{"compound": "monoclinic Ge4Si3C", "space_group": "Cm", "system": "-2.4% equibiaxial strain in (001)", "method": "DFT (r2SCAN)", "DOS near E_F (about ±0.2 eV) [states/eV per atom]": 0.079, "total energy per atom referenced to zero strain [meV per atom]": 13.63, "average of the two in-plane principal stresses (tension taken as positive) [GPa]": -4.954}
{"compound": "rhombohedral copper antimony disulphide", "space_group": "R3m", "system": "external pressure of 4 GPa", "method": "DFT (r2SCAN)", "DOS near E_F (about ±0.2 eV) [states/eV per atom]": 0.555, "mean Fermi speed [10⁵ m/s]": 4.981}
{"compound": "cubic yttrium(III) hydride", "system": "-2.4% equibiaxial strain in (001)", "method": "DFT (r2SCAN)", "DOS near E_F (about ±0.2 eV) [states/eV per atom]": 0.045, "total energy per atom referenced to zero strain [meV per atom]": 0.192, "average of the two in-plane principal stresses (tension taken as positive) [GPa]": -0.285}
{"compound": "Sr2CuO2I2", "system": "sheet", "method": "DFT (PBE)", "remark": "doubtful", "DOS near E_F (about ±0.2 eV) [states/eV per atom]": 0.136}
{"compound": "4H-Ag", "space_group": "P63/mmc", "method": "DFT (r2SCAN)", "DOS near E_F (about ±0.2 eV) [states/eV per atom]": 0.266}
{"compound": "hexagonal ErZn5", "space_group": "P6/mmm", "system": "-1.5% strain applied along the [0001] axis", "method": "DFT (PBE)", "remark": "doubtful: the cells may be in different spin or electronic states, so their differences needn't come from the stated change", "DOS near E_F (about ±0.2 eV) [states/eV per atom]": 1.103, "near-E_F spin polarization [%]": -69.60, "largest local magnetic moment (spin contribution) [μ_B]": 2.482, "total energy per atom referenced to zero strain [meV per atom]": -6.842, "uniaxial stress (+ tensile, − compressive) [GPa]": -1.619}
{"compound": "monoclinic RhRu2Al6", "space_group": "C2/m", "system": "external pressure of 15 GPa", "method": "DFT (PBE)", "remark": "doubtful", "DOS near E_F (about ±0.2 eV) [states/eV per atom]": 0.309}
{"compound": "cubic ferrous selenide", "space_group": "F-43m", "method": "rev-vdW-DF2", "remark": "not the ground state", "DOS near E_F (about ±0.2 eV) [states/eV per atom]": 0.871, "mean Fermi speed [10⁵ m/s]": 4.057, "near-E_F spin polarization [%]": 20.37, "largest local magnetic moment (spin contribution) [μ_B]": 0.623, "ΔE (vs. P63/mmc phase) [meV per atom]": 157.0}
{"compound": "hexagonal TaWN2", "space_group": "P-6m2", "method": "DFT (PBE)", "DOS near E_F (about ±0.2 eV) [states/eV per atom]": 0.413, "mean Fermi speed [10⁵ m/s]": 5.478}
{"compound": "AlSb", "space_group": "P-6m2", "system": "on the lattice of InSb", "method": "DFT (LDA)", "DOS near E_F (about ±0.2 eV) [states/eV per atom]": 0.529}
{"compound": "TaPtAl2", "space_group": "I4/mmm", "method": "DFT (PBEsol)", "DOS near E_F (about ±0.2 eV) [states/eV per atom]": 0.590, "mean Fermi speed [10⁵ m/s]": 3.445}
{"compound": "rhombohedral In2TeS", "space_group": "R-3m", "method": "SCAN", "DOS near E_F (about ±0.2 eV) [states/eV per atom]": 0.504, "mean Fermi speed [10⁵ m/s]": 7.056}
{"compound": "MoReS2Te2", "space_group": "P-6m2", "method": "DFT (LDA)", "DOS near E_F (about ±0.2 eV) [states/eV per atom]": 0.429}
{"compound": "BiBa2NbO6", "space_group": "P4/mmm", "method": "DFT (PBE)", "DOS near E_F (about ±0.2 eV) [states/eV per atom]": 0.116}
{"compound": "fcc nickel", "experiment": "shear modulus = 75 GPa (fcc), Young's modulus = 207 GPa (bulk), C11 = 248.1 GPa (fcc, 298 K)", "method": "DFT (PBE)", "DOS near E_F (about ±0.2 eV) [states/eV per atom]": 1.695, "mean Fermi speed [10⁵ m/s]": 2.758, "near-E_F spin polarization [%]": -79.49, "polycrystalline shear modulus in the Voigt-Reuss-Hill approximation [GPa]": 93.83, "Hill-averaged Young's modulus [GPa]": 243.0, "elastic stiffness coefficient c11 [GPa]": 274.3}
{"compound": "B2 NiTi", "space_group": "Pm-3m", "method": "WC", "DOS near E_F (about ±0.2 eV) [states/eV per atom]": 1.367, "mean Fermi speed [10⁵ m/s]": 3.470}